Computed values

Mg1 O1, Mg-site Ag (Ag_Mg), charge 0, spin 1/2, about D4h symmetry, nucleus: Mg with 6 O at 1.99 to 2.12 Å, 4.25 Å from the atom with the most spin, mean of 4 alike | r²SCAN on HSE06 geometries | ²⁵Mg quadrupolar coupling constant C_Q -5.87 MHz | integrated spin magnetization in the atom's Voronoi volume 0.002 electrons